Calculated properties

a-MoO₃ with 4.1 OH/nm² (Mo native oxide model), reaction O-[C3H9Si]* + MoCl5 → O-MoCl4* + [C3H9Si]Cl at a full inhibitor layer of (dimethylamino)trimethylsilane (bound by SiMe3(NMe2) + H* → SiC3H9* + C2H7N; 2.7 per nm²), less one molecule per cell,, supercell area 1.46 nm², p_gas = 10 Pa
functional: transition-state theory on HSE06-D3(BJ)//r2SCAN+rVV10
remark: not checked against measurements; its electronic state is in doubt; may be too low, as electrons probably enter the slab's coarsely sampled conduction band; one patch of a glass that a learned potential made; with estimated vibrations
log10(k/s⁻¹) from the adsorbed state at 400 °C: -9.6

amorphous SiO₂ with 4.1 OH per 100 Å² of surface, reaction CoCp(CO)2 → Co(C5H5)(CO)* + CO (CoCp(CO)2 = dicarbonyl(cyclopentadienyl)cobalt) at a full inhibitor layer of bis(dimethylamino)dimethylsilane (bound by SiMe2(NMe2)2 + H* → SiC4H12N* + C2H7N; 2.1 per nm²), less one molecule per cell,, supercell area 1.45 nm², p_gas = 10 Pa
functional: transition-state theory on r2SCAN+rVV10
remark: not checked against measurements; one patch of a glass that a learned potential made; the reference layer relaxed to a lower form; the slab has a lower form; with estimated vibrations
log10 of the forward prefactor in s⁻¹ at 250 °C, with the adsorbed state as the initial state: 13.1
log10(k/s⁻¹) from the adsorbed state at 250 °C: -7.2

bare W(110), tetrakis(dimethylamido)hafnium adsorbed on a full inhibitor layer of (tert-butyl)(dimethylamino)dimethylsilane (bound by SiMe2(tBu)(NMe2) → SiC8H20N* + ½ H2; 2.0 per nm²), 1.48 nm² cell
functional: r2SCAN+rVV10
remark: not checked against measurements
molecular E_ads, negative for exothermic adsorption: -0.75 eV

bare Pt(111) slab, MoO2Cl2 adsorbed on a full inhibitor layer of butylphosphonic acid (bound by BuPO3H2 → PC4H10O3* + ½ H2; 4.8 per nm²), less one molecule per cell,, 1.67 nm² periodic slab model
functional: transition-state theory on optB88-vdW//r2SCAN+rVV10
remark: not checked against measurements; the reference layer relaxed to a lower form; with estimated vibrations
Arrhenius activation energy for molecular desorption (400 °C): 1.76 eV
log10 of the rate constant for non-dissociative desorption in s⁻¹ at 250 °C: 0.4
log10 of the rate constant for non-dissociative desorption in s⁻¹ at 400 °C: 4.2
log10 of the rate constant for non-dissociative desorption in s⁻¹ at 550 °C: 6.6

OH-covered wurtzite CoO(0001) (5.7 bridging OH/nm²) as a model for the native oxide on Co, reaction Ru(PhEt)(Et-chd) → C16H21Ru* + H* (by C-H scission, and then H2O leaves to the gas, taking the surface's OH with it; Ru(PhEt)(Et-chd) = (1-ethyl-1,4-cyclohexadiene)(ethylbenzene)ruthenium), supercell area 1.40 nm², p_gas = 10 Pa
functional: transition-state theory on rev-vdW-DF2//r2SCAN+rVV10
remark: this method missed its lab check on sticking probabilities; a lower path may exist; an upper limit; crowded by its periodic images; this method nearly closes the oxide's gap; with estimated vibrations
log10 of the net turnover frequency in s⁻¹ at 150 °C, neglecting competing reactions: -6.5
log10 of the net turnover frequency in s⁻¹ at 250 °C, neglecting competing reactions: -5.4
log10 of the net turnover frequency in s⁻¹ at 350 °C, neglecting competing reactions: -4.7
log10 of the net turnover frequency in s⁻¹ at 450 °C, neglecting competing reactions: -4.1

bare Ru(0001), tricarbonyl(trimethylenemethane)ruthenium adsorbed on a full inhibitor layer of diethyl disulfide (bound by Et2S2 → 2 C2H5S*; 2.5 per nm²), 1.57 nm² cell
functional: rev-vdW-DF2//r2SCAN+rVV10
remark: not checked against measurements
molecular E_ads, negative for exothermic adsorption: -0.35 eV

hydroxylated wurtzite ZnO(0001), with 5.6 bridging OH per nm², MoO2Cl2 adsorbed on a full inhibitor layer of aniline (bound by aniline + OH* → C6H6N* + H2O; 4.9 per nm²), 1.44 nm² cell
functional: HSE06-D3(BJ)//r2SCAN+rVV10
remark: not checked against measurements; the polar slab has an unscreened field
molecular E_ads, negative for exothermic adsorption: -0.44 eV

a-Al₂O₃ with 7.2 F/nm², reaction F* + Hf(MeCp)2Me(OMe) → OMe* + Hf(MeCp)2MeF (Hf(MeCp)2Me(OMe) = methoxo(methyl)bis(methylcyclopentadienyl)hafnium), supercell area 2.22 nm², p_gas = 10 Pa
functional: transition-state theory on r2SCAN+rVV10
remark: this method missed its lab check on sticking probabilities; a higher saddle may lie on the way; one patch of a glass that a learned potential made; the slab has a lower form
Arrhenius activation energy referenced to the adsorbed state at 250 °C: 1.15 eV
log10 of the forward prefactor in s⁻¹ at 250 °C, with the adsorbed state as the initial state: 12.1
log10(k/s⁻¹) from the adsorbed state at 250 °C: 1.0
log kb (base 10, backward reaction, s⁻¹) at 250 °C: 7.3
log10 γ (γ = reaction probability per collision) at 250 °C: -0.3

a-HfO₂ with 6.7 F/nm², MoO2Cl2 adsorbed on a full inhibitor layer of (dimethylamino)trimethylsilane (bound by SiMe3(NMe2) + F* → C2H6N* + SiC3H9F; 2.5 per nm²), less one molecule per cell,, 1.19 nm² periodic slab model
functional: HSE06-D3(BJ)//r2SCAN+rVV10
remark: not checked against measurements; one patch of a glass that a learned potential made; the slab has a lower form
molecular E_ads, negative for exothermic adsorption: -1.49 eV

bare TiN(100), reaction Mo(CO)6 → Mo(CO)5* + CO* at a full inhibitor layer of methanethiol (bound by MeSH → CH3S* + ½ H2; 6.2 per nm²), less one molecule per cell,, 1.78 nm² cell, gas at 10 Pa
functional: transition-state theory on r2SCAN+rVV10
remark: not checked against measurements; the product can fall back, so it assumes a further step that takes 1 s; with estimated vibrations
log10 of the net turnover frequency in s⁻¹ at 150 °C, neglecting competing reactions: -18.2
log10 of the net turnover frequency in s⁻¹ at 250 °C, neglecting competing reactions: -17.8
log10 of the net turnover frequency in s⁻¹ at 350 °C, neglecting competing reactions: -17.4

bare cubic TaN(100), distorted, H2 adsorbed on a full inhibitor layer of pyridine (bound by pyridine → C5H4N* + ½ H2; 5.2 per nm²), 1.54 nm² periodic slab model
functional: optB88-vdW//r2SCAN+rVV10
remark: r2SCAN+rVV10 missed its lab check on layers' densities and losses; its electronic state is in doubt; the ideal slab's distortion is peculiar to this cell
molecular E_ads, negative for exothermic adsorption: -0.06 eV

2×1-reconstructed Si(100) with both atoms of each dimer terminated by one Cl apiece, reaction Hf(NEtMe)4 → Hf(NEtMe)3* + NEtMe* (opening one of the surface's Si-Si bonds; Hf(NEtMe)4 = tetrakis(ethylmethylamido)hafnium), supercell area 1.18 nm², p_gas = 10 Pa
functional: transition-state theory on rev-vdW-DF2//r2SCAN+rVV10
remark: this method missed its lab check on sticking probabilities; a higher saddle may lie on the way; a lower path may exist; an electron probably moves on adsorption; crowded by its periodic images; the product can fall back, so it assumes a further step that takes 1 s; with estimated vibrations
log10 of the net turnover frequency in s⁻¹ at 150 °C, neglecting competing reactions: -37.6
log10 of the net turnover frequency in s⁻¹ at 250 °C, neglecting competing reactions: -34.0
log10 of the net turnover frequency in s⁻¹ at 350 °C, neglecting competing reactions: -31.7
log10 of the net turnover frequency in s⁻¹ at 450 °C, neglecting competing reactions: -30.0

bare Mo(110) slab, MoF6 adsorbed on a full inhibitor layer of butanal (bound by butanal → C4H7O* + ½ H2; 5.9 per nm²), 1.54 nm² periodic slab model
functional: transition-state theory on rev-vdW-DF2//r2SCAN+rVV10
remark: not checked against measurements; each molecule is taken to wait as the bound ion; the adsorbed precursor is ionized, so this holds only at about one per cell; with estimated vibrations
Arrhenius activation energy for molecular desorption (400 °C): 1.19 eV
log10 of the rate constant for non-dissociative desorption in s⁻¹ at 250 °C: 3.8
log10 of the rate constant for non-dissociative desorption in s⁻¹ at 400 °C: 6.4
log10 of the rate constant for non-dissociative desorption in s⁻¹ at 550 °C: 8.0

bare Cu(111) slab, reaction Hf(MeCp)2Me2 → Hf(MeCp)2Me* + Me* (Hf(MeCp)2Me2 = dimethylbis(methylcyclopentadienyl)hafnium) at a full inhibitor layer of butanethiol (bound by BuSH → C4H9S* + ½ H2; 6.1 per nm²), less one molecule per cell,, supercell area 1.48 nm², p_gas = 10 Pa
functional: transition-state theory on rev-vdW-DF2//r2SCAN+rVV10
remark: not checked against measurements; a higher saddle may lie on the way; a surface atom is drawn up, over an unknown barrier; from a constrained structure, not a true saddle; its electronic state is in doubt; the inhibitors move aside, over an unknown barrier; with estimated vibrations
log10(k/s⁻¹) from the adsorbed state at 250 °C: -18.7

amorphous WO3 with 4.1 OH per nm² (a model of tungsten's native oxide), carrying the product of O-H* + MoCl5 → O-MoCl4* + HCl, reaction MoCl4* + H2 → MoHCl3* + HCl, 1.46 nm² cell
functional: r2SCAN+rVV10
remark: not checked against measurements; one patch of a glass that a learned potential made; the precursor's own reaction is doubtful
reaction barrier from the adsorbed state: 0.96 eV
energy of the transition state with respect to the separated reactants: 0.93 eV
adsorbed-product state energy with respect to the isolated reactants: 0.77 eV
net reaction energy with reactants and products at infinite separation: 0.92 eV
energy required to desorb the gaseous product: 0.15 eV

bare Co(0001) slab, reaction Ru(EtCp)2 → Ru(EtCp)* + EtCp* (Ru(EtCp)2 = bis(ethylcyclopentadienyl)ruthenium) at a full inhibitor layer of trimethoxy(propyl)silane (bound by Si(nPr)(OMe)3 → SiC6H15O3* + ½ H2; 1.4 per nm²), less one molecule per cell,, 1.47 nm² periodic slab model
functional: rev-vdW-DF2//r2SCAN+rVV10
remark: not checked against measurements
adsorbed-product state energy with respect to the isolated reactants: -1.64 eV

hydroxylated rutile SnO₂(110), with 4.7 terminal OH and 4.7 bridging OH per nm², reaction Mo(CO)6 → Mo(CO)5* + CO, 1.29 nm² periodic slab model
functional: rev-vdW-DF2//r2SCAN+rVV10
remark: not checked against measurements; sensitive to the slab's thickness
adsorbed-product state energy with respect to the isolated reactants: 0.68 eV
net reaction energy with reactants and products at infinite separation: 0.57 eV

hydroxylated monoclinic ZrO2(-111), with 4.5 bridging OH per nm², reaction O-H* + MoO2(acac)2 → O-MoO2(acac)* + Hacac (MoO2(acac)2 = bis(acetylacetonato)dioxomolybdenum), 1.33 nm² cell
functional: ωB97M-V//r2SCAN+rVV10
remark: r2SCAN+rVV10 missed its lab check on barriers
energy of the transition state with respect to the separated reactants: -1.11 eV

β-Si₃N₄(0001) with 6.0 Si-H/nm² and 6.0 NH/nm², reaction Si-H* + MoF6 → Si-F* + MoHF5, 1.50 nm² periodic slab model
functional: r2SCAN+rVV10
remark: this method missed its lab check on barriers
energy of the transition state with respect to the separated reactants: 0.30 eV

bare Ru(0001) versus amorphous Al2O3 with 7.2 F per nm², initial uptake of (1-ethyl-1,4-cyclohexadiene)(ethylbenzene)ruthenium with no inhibitor, precursor at 10 Pa
functional: transition-state theory on optB88-vdW//r2SCAN+rVV10 (no better than guessing on published processes)
remark: r2SCAN+rVV10 missed its lab check on sticking probabilities; first steps on ideal surfaces, not a film's selectivity; one patch of a glass that a learned potential made; the limits are for a further step that takes 1 s or no time; the slab has a lower form; this approach missed its lab check on selectivity; uptake on Ru(0001) may be too high; uptake on fluorinated Al2O3 is rough
lower-bound estimate of lg[R(Ru(0001))/R(fluorinated Al₂O₃)], T = 150 °C: 0.0
upper limit of log10 of the uptake rate on Ru(0001) over that on fluorinated Al₂O₃ at 150 °C: 10.1

disordered RuO2 layer on Ru(0001), with 3.8 OH per nm² (a model of ruthenium's native oxide), reaction HfCpCl3 → Hf(C5H5)Cl2* + Cl* (HfCpCl3 = trichloro(cyclopentadienyl)hafnium), 1.57 nm² cell
functional: optB88-vdW//r2SCAN+rVV10
remark: r2SCAN+rVV10 missed its lab check on barriers; an unconfirmed saddle; its electronic state is in doubt; one patch of a glass that a learned potential made
energy of the transition state with respect to the separated reactants: -1.50 eV

amorphous Ta2O5 with 4.7 OH per nm², reaction O-H* + Mo(MeCp)(CO)2(NO) → O-Mo(CO)2(NO)* + MeCpH (Mo(MeCp)(CO)2(NO) = dicarbonyl(methylcyclopentadienyl)(nitrosyl)molybdenum), 1.27 nm² cell
functional: r2SCAN+rVV10
remark: one patch of a glass that a learned potential made; the slab has a lower form
QTAIM charge of the reacting O atom at the transition state: -1.28 e
QTAIM charge of the reacting H atom at the transition state: 0.48 e
QTAIM charge of the reacting Mo atom at the transition state: 1.71 e